the gas-phase reaction Ir(acac)3 + H2 → IrH(acac)2 + Hacac, acac: acetylacetonato by transition-state theory on ωB97M(2)//PBE0-D3(BJ) (remark: not checked against measurements; oxidative addition wasn't searched) -> log10 of the reaction frequency per molecule (s⁻¹) in 100 Pa of co-reactant at 200 °C -14.4, log10 of the reaction frequency per molecule (s⁻¹) in 100 Pa of co-reactant at 300 °C -10.9, log10 of the reaction frequency per molecule (s⁻¹) in 100 Pa of co-reactant at 400 °C -8.5
an O vacancy with added S near the interface of amorphous Al2O3 on bixbyite In2O3(001), 0.0 Å into the bixbyite In2O3 from interface 1 by HISS (remark: one site in one model; not checked against measurements) -> passivation reaction energy (negative if exothermic) exchanging atoms with orthorhombic S8 (Fermi level at mid-gap of bixbyite In2O3) -0.22 eV, passivation reaction energy (negative if exothermic) from H2S, releasing H2 (Fermi level at mid-gap of bixbyite In2O3) 0.27 eV
isolated system of two neutral arsenic atoms, lowest state found, E(AB) − E(A) − E(B) by scalar-relativistic LDA (remark: not checked against measurements) -> interatomic potential energy U(r) at r = 0.6 Å 967.5 eV, interatomic potential energy U(r) at r = 0.7 Å 550.3 eV, interatomic potential energy U(r) at r = 0.8 Å 310.7 eV, interatomic potential energy U(r) at r = 0.9 Å 183.7 eV, interatomic potential energy U(r) at r = 1 Å 112.8 eV, interatomic potential energy U(r) at r = 1.1 Å 70.52 eV
amorphous Ga-Zn oxide (Ga:Zn = 2:1), Ga atom (neighbours O at 1.86, 1.89, 1.91, 1.91 and 2.29 Å; nearest metal Ga at 2.83 Å; 4.52 Å from the defect) at an O vacancy (charge +1; the missing O was bonded to 2 Ga and 1 Zn; nearest metals Zn at 1.9 Å, Ga at 1.9 Å, Ga at 2.5 Å, Ga at 3.1 Å and Ga at 3.2 Å) by r2SCAN (remark: a learned potential made the glass; this form is never the stable one in HSE06) -> s-orbital spin population in the atom's PAW sphere 0.003 electrons, p-orbital spin population in the atom's PAW sphere 0.002 electrons, net spin of d character in the atom's projector augmented-wave sphere 0.001 electrons
Ti(HCl)(NH2)Cl2* formation from Ti(NH3)Cl3* on N/Ti-terminated TiN(100) by r2SCAN+rVV10//rev-vdW-DF2 (remark: this method puts whole depositions too far uphill) -> ΔEr (each adsorbed species calculated separately) 1.26 eV
Mo(HF)(NH)F2 adsorbed on Mo/N-terminated β-Mo2N(001) by rev-vdW-DF2 (remark: some starts fell apart, so it may be short-lived) -> shortest Mo-N distance (adsorbate Mo, surface N) 2.02 angstrom, minimum Mo-Mo bond length between adsorbate and surface 2.54 angstrom, shortest F-Mo distance (adsorbate F, surface Mo) 2.11 angstrom, shortest N-Mo distance (adsorbate N, surface Mo) 2.16 angstrom, r_max(Mo–F), adsorbate-internal bonds 2.26 angstrom, F–H bond distance in the adsorbate 1.05 angstrom
bare (0001) face of ruthenium, HfCl4 adsorbed on a full inhibitor layer of methanesulfonic acid (bound by MeSO3H → CH3SO3* + ½ H2; 5.7 per nm²), in-plane cell area 1.57 nm² by transition-state theory on rev-vdW-DF2//r2SCAN+rVV10 (remark: not checked against measurements; with estimated vibrations) -> Arrhenius activation energy of molecular desorption at 250 °C 1.31 eV, log10 of the rate coefficient for molecular desorption in s⁻¹ at 150 °C 1.3, log10 of the rate coefficient for molecular desorption in s⁻¹ at 250 °C 4.4, log10 of the rate coefficient for molecular desorption in s⁻¹ at 350 °C 6.4
gas-phase electron-impact dissociative ionization GeF(OH) + e⁻ → OH⁺ + GeF + 2e⁻ by CCSD(T)//ωB97X-D3(BJ) (remark: not checked against measurements) -> thermodynamic energy threshold E_thr at 0 K 17.58 eV
Zr substituting for Ni at the Σ5 (310)[001] symmetric tilt grain boundary in CsCl-type NiAl, one solute atom per 0.78 nm² by r2SCAN (remark: not checked against measurements) -> minimum segregation energy over all sites, relative to a substitutional site in bulk NiAl (negative if bound) -2.67 eV
gas-phase reaction Ca(NH2)2 → Ca(NH2) + NH2 by ωB97M-V//PBE0-D3(BJ) (remark: not checked against measurements) -> ΔH_diss(298 K) of the bond 329.1 kJ/mol, reaction free energy at 298 K and 1 bar 291 kJ/mol, reaction free energy at 500 K and 1 bar 263 kJ/mol, reaction free energy at 700 K and 1 bar 237 kJ/mol
antiparallel bilayer of MoS2 in AbA BaB stacking, stacking sequence read from the bottom up, capital letters denote anions by optB86b-vdW (remark: not checked against measurements; sensitive to the choice of valence shells) -> interlayer distance between facing atomic planes 3.059 angstrom
an isolated pair of neutral He and Y atoms, lowest electronic state found by scalar-relativistic r2SCAN -> highest occupied molecular orbital energy at a separation of 2.2 Å -3.18 eV, highest occupied molecular orbital energy at a separation of 2.4 Å -3.17 eV, highest occupied molecular orbital energy at a separation of 2.6 Å -3.17 eV, highest occupied molecular orbital energy at a separation of 2.8 Å -3.16 eV, highest occupied molecular orbital energy at a separation of 3 Å -3.17 eV, highest occupied molecular orbital energy at a separation of 3.25 Å -3.17 eV